## Mg11BeSnSi11As24 (P1)
r2SCANh results
formation enthalpy: -0.41 eV per atom

## Ba2Y2O5 (Pbam)
DFT (r2SCAN) results
formation enthalpy: -3.35 eV per atom

## Ti5AlSn3 (P63/mcm)
DFT (r2SCAN) results
formation enthalpy: -0.43 eV per atom

## tetragonal WSiO₅ (P4/n, no. 85)
r2SCAN+U+rVV10 results
formation enthalpy: -2.56 eV per atom

## tetragonal LaCuGeO (P4/nmm, no. 129)
DFT (r2SCAN) results
formation enthalpy: -1.74 eV per atom

## tetragonal K₂Pd₃Ge₃ (P4/nmm, no. 129)
r2SCAN+rVV10 results
formation enthalpy: -0.36 eV per atom

## orthorhombic Tc₂CoRu (Pmmn, no. 59)
DFT (r2SCAN) results
formation enthalpy: -0.01 eV per atom

## orthorhombic LaLuS₃ (Pnma, no. 62)
r2SCAN+rVV10 results
formation enthalpy: -2.46 eV per atom

## cubic Fe₂HfAl (Fm3̄m, no. 225)
DFT (r2SCAN) results
formation enthalpy: -0.17 eV per atom

## τ-MnAl (P4/mmm)
DFT (r2SCAN) results
formation enthalpy: -0.32 eV per atom
experiment: MnAl (phase not stated): formation enthalpy = -43.4 kJ/mol

## Nb2Ag2Hg7Pb5S4 (Pm)
DFT (r2SCAN) results
formation enthalpy: -0.36 eV per atom

## K6Pd3Br4Cl8 (Amm2)
r2SCAN+rVV10 results
formation enthalpy: -1.55 eV per atom

## CuBe3AlO5 (P3m1)
DFT (r2SCAN) results
formation enthalpy: -2.70 eV per atom

## tetragonal ScCu₂Si₂ (I4/mmm, no. 139)
DFT (r2SCAN) results
formation enthalpy: -0.53 eV per atom

## Be4PaN4 (P4/nbm)
DFT (r2SCAN) results
formation enthalpy: -1.23 eV per atom

## orthorhombic NaGdIn₁₁Al₃F₂₄ (Cmmm, no. 65)
DFT (r2SCAN) results
formation enthalpy: -2.63 eV per atom

## triclinic HfTeO₅ (P1̄, no. 2)
DFT (r2SCAN) results
formation enthalpy: -2.15 eV per atom

## SrNb2O6 (Amm2)
DFT (r2SCAN) results
formation enthalpy: -3.09 eV per atom

## hexagonal BaPtSb (P6₃/mmc, no. 194)
DFT (r2SCAN) results
formation enthalpy: -1.09 eV per atom

## Ag7MnGaSn3Te4Se8 (P1)
r2SCAN+rVV10 results
formation enthalpy: -0.28 eV per atom

## trigonal K₄PtIn₂ (P3̄m1, no. 164)
r2SCAN+rVV10 results
formation enthalpy: -0.20 eV per atom

## orthorhombic NaLiCaBr₄ (Pnma, no. 62)
DFT (r2SCAN) results
formation enthalpy: -2.00 eV per atom

## orthorhombic Ca₂FeScO₅ (Pmc2₁, no. 26)
r2SCAN+U results
formation enthalpy: -3.03 eV per atom

## triclinic K₄(S₄)(SH)₂ (P1, no. 1)
r2SCAN+rVV10 results
formation enthalpy: -0.84 eV per atom